{"compound": "bilayer Ruddlesden-Popper Sr3Mo2O7", "method": "PET-OMat-S (machine-learned potential)", "cell volume per atom [A^3/atom]": 14}
{"compound": "monoclinic Ba2CoSO6", "space_group": "C2", "method": "PBE+U", "lattice constant a [Å]": 9.768, "lattice parameter b [Å]": 5.691, "c [Å]": 9.790, "conventional unit cell angle β [deg]": 109.6}